{"compound": "α-cristobalite SiO2(101) with 4.9 single silanols per nm²", "system": "surface O atom (bonded to H and Si, and to Hf of the adsorbate; donating an H bond to N; level with the adsorbate-free surface's top heavy atom) beside the adsorbed product of the step O-Hf(C5H5)(NMe2)2* + O3 → O-Hf(NMe2)2(C5H5O3)* (earlier: HfCp(NMe2)3 binds at O-H and loses NMe2 as HNMe2), coverage 0.61 per nm²", "method": "HSE06 ΔSCF on r2SCAN+rVV10 geometries", "remark": "its lab check passed, but had no case like this; the product may have lower forms", "BE(O 1s) relative to E_vac of the surface prior to adsorption (single-line experimental calibration) [eV]": 538.64, "O 1s BE shift from the substrate signal [eV]": 0.69}
{"compound": "(-111)-oriented monoclinic HfO2 after surface hydroxylation (2.3 × 10¹⁴ terminal and 2.3 × 10¹⁴ bridging OH groups/cm²)", "system": "surface O atom (bonded to H and Hf, and to Hf of the adsorbate; 0.3 Å above the adsorbate-free surface's top heavy atom) beside the adsorbed product of the step O-HfI3* + H2O → O-HfI2(OH)* + HI (earlier: HfI4 binds at O-H and loses I as HI), surface concentration Γ = 0.76 nm⁻²", "method": "PBEsol ΔSCF on r2SCAN+rVV10 geometries", "remark": "its lab check passed, but had no case like this; the product may have lower forms", "BE(O 1s) relative to E_vac of the surface prior to adsorption (single-line experimental calibration) [eV]": 536.76, "O 1s BE shift from the substrate signal [eV]": 1.41}
{"compound": "hydroxylated α-Al2O3(0001), with 15.3 bridging OH per nm²", "system": "surface O atom (bonded to 2 Al, and to Hf of the adsorbate; accepting an H bond from O; level with the adsorbate-free surface's top heavy atom) beside the adsorbed product of the step O-H* + Hf(NEt2)4 → O-Hf(NEt2)3* + HNEt2, coverage 0.73 per nm²", "method": "PBEsol ΔSCF on r2SCAN+rVV10 geometries", "remark": "its lab check passed, but had no case like this; the product may have lower forms", "BE(O 1s) relative to E_vac of the surface prior to adsorption (single-line experimental calibration) [eV]": 533.63, "O 1s BE shift from the substrate signal [eV]": -0.71}